monoclinic MnWO4 (space group P2/c, No. 13), ε_biax = +1.5% in the (100) plane; DFT (PBEsol); net moment: 0.83 μB/atom
rutile-type CaBr2, at a pressure of 2 GPa; r2SCAN meta-GGA; lattice constant a: 6.672 Å; lattice constant c: 4.290 Å; density: 3.476 g/cm³; mean distance to the nearest neighbour: 2.837 Å; shortest distance from Ca to its first shell of neighbours: 2.837 Å; longest distance from Ca to its first shell of neighbours: 2.853 Å; vs measured: CaBr2 (Pnnm) at ambient pressure: density 3.35 g/cm³ (298 K)